First-principles data

| formula | symmetry | system | functional | remark | result |
|---|---|---|---|---|---|
| Rh3Y2Si | P6_3/mmc, #194 | - | PET-OMat-S (machine-learned potential) | without LO-TO splitting | highest Γ-point phonon frequency 316 cm-1 |
| BiZr8 | I4/mmm, #139 | neutral Zr monovacancy (next to 1 Bi and 11 Zr), supercell of 27 atoms, under zirconium-rich conditions | HSE06 hybrid DFT | doubtful: it includes the strain energy of another functional's geometry | formation energy 2.37 eV |
| Ag4Ni5CoRh2 | P1, #1 | - | PET-OMat-S (machine-learned potential) | - | Hill shear modulus 42.40 GPa; Young's modulus E in the Hill approximation 115.9 GPa; maximum zone-centre phonon frequency ω_max of the modelled cell 264.0 cm-1; E_mix (ref. RhCo3Ag2 and RhNi3Ag2, both Cm) 4.557 meV per atom; Poisson's ratio (Voigt–Reuss–Hill average) 0.366; polycrystalline longitudinal elastic wave velocity vl 4.493 km s⁻¹ |
| RhAgCaH6 | F-43m, #216 | substitutional In on the Ca site, 1 out of 8 | r2SCAN+rVV10 | - | calculated widest DOS gap near the Fermi level EF 2.213 eV; calculated E_LUMO − E_HOMO 0.000 eV |
| (001) CuYS2 surface | P2_12_12_1, #19 | 12.4 Å thick | r2SCAN+D3(BJ)-ATM | - | calculated minimum direct band gap 1.371 eV |
| Au2Cu13 | P-1 | - | BEEF-vdW | doubtful: it includes the strain energy of another functional's geometry | formation energy 0.02 eV atom⁻¹ |
| V2Nb4C3 | - | (10-10) film, film thickness ca. 9 Å, Miller–Bravais indices {11-20} in the hexagonal parent, Ta substitution at the outermost Nb positions | HSE06 hybrid DFT | - | total magnetic moment per atom 0.15 μB/atom |
| (001) tetragonal NbGdO4 surface | - | 5.5 Å thick | HSE06 hybrid DFT | - | total magnetic moment per atom 1.17 μB/atom |